{"formula": "orthorhombic BaRaSe2", "sg": "Pmmm, orthorhombic", "case": "(3,3) superlattice", "xc": "GAM", "remark": "doubtful", "effective mass of electrons [m_0]": 0.46}
{"formula": "hexagonal NaICl2", "sg": "P6_3/mmc, hexagonal", "xc": "DFT (r2SCAN)", "effective mass of electrons [m_0]": 0.61}
{"formula": "trigonal Cd4HgZnS6", "sg": "P3m1, trigonal", "xc": "DFT (r2SCAN)", "effective mass of electrons [m_0]": 0.14}
{"formula": "monoclinic TlAuI2", "sg": "C2/m, monoclinic", "xc": "DFT (LDA)", "effective mass of electrons [m_0]": 0.49}
{"formula": "tetragonal Na2CuSbS4", "sg": "I-42m, tetragonal", "xc": "DFT (PBEsol)", "effective mass of electrons [m_0]": 0.21}
{"formula": "tetragonal ordered MgS0.6Te0.4", "sg": "I-4m2, tetragonal", "xc": "MVS", "effective mass of electrons [m_0]": 0.36}
{"formula": "tetragonal ordered CuBr0.5I0.5", "sg": "P4_2cm, tetragonal", "xc": "HSE06+D3(BJ)", "remark": "doubtful", "effective mass of electrons [m_0]": 0.49}
{"formula": "K2GaH5", "sg": "P4/mmm", "xc": "LDA (VWN)", "effective mass of electrons [m_0]": 0.39}
{"formula": "orthorhombic LiHfNO", "sg": "Pmmn, orthorhombic", "xc": "TASK", "effective mass of electrons [m_0]": 0.64}
{"formula": "tetragonal YAsV2O8", "sg": "I-4m2, tetragonal", "xc": "DFT (LDA)", "effective mass of electrons [m_0]": 1.36}
{"formula": "triclinic ordered Zn0.75Cd0.25AsP", "sg": "P1, triclinic", "xc": "DFT (PBEsol)", "effective mass of electrons [m_0]": 0.22}
{"formula": "monoclinic ordered Na0.5Li0.5RbS", "sg": "C2, monoclinic", "xc": "hybrid DFT (HSE06)", "effective mass of electrons [m_0]": 0.32}
{"formula": "rhombohedral CaMgSe2", "sg": "R-3m, rhombohedral", "xc": "DFT (r2SCAN)", "effective mass of electrons [m_0]": 0.43}
{"formula": "half-Heusler HfRhAs", "xc": "HLE17", "effective mass of electrons [m_0]": 0.15}
{"formula": "RbMgTlF4", "sg": "I4mm", "xc": "rSCAN", "effective mass of electrons [m_0]": 0.63}
{"formula": "Be2Mg2STe3", "sg": "P-4m2", "xc": "PBEsol+D3", "effective mass of electrons [m_0]": 0.31}
{"formula": "trigonal RbZnBiF6", "sg": "P312, trigonal", "xc": "DFT (PBEsol)", "effective mass of electrons [m_0]": 1.10}
{"formula": "tetragonal LuAg2GaS4", "sg": "I-4, tetragonal", "xc": "MS-B86bl", "effective mass of electrons [m_0]": 0.28}
{"formula": "NaSbF6", "sg": "R-3", "xc": "DFT (LDA)", "effective mass of electrons [m_0]": 0.87}
{"formula": "monoclinic KSeO2Br", "sg": "P2_1/m, monoclinic", "xc": "DFT (LDA)", "remark": "doubtful", "effective mass of electrons [m_0]": 0.50}
{"formula": "cubic Au3NbTe4", "sg": "P-43m, cubic", "xc": "SCAN", "effective mass of electrons [m_0]": 0.57}
{"formula": "monoclinic ZnSc2SeS3", "sg": "Cm, monoclinic", "xc": "DFT (r2SCAN)", "remark": "doubtful: two programs disagree under PBEsol", "effective mass of electrons [m_0]": 1.63}
{"formula": "CaMg2S3", "sg": "P-3m1", "xc": "DFT (LDA)", "effective mass of electrons [m_0]": 0.48}
{"formula": "rhombohedral Ag3AuTeSe", "sg": "R3, rhombohedral", "xc": "DFT (r2SCAN)", "effective mass of electrons [m_0]": 0.25}